SnGe5C6 [P31m] by PET-OMAD-S+D3(BJ) (machine-learned potential) → compression modulus 175 GPa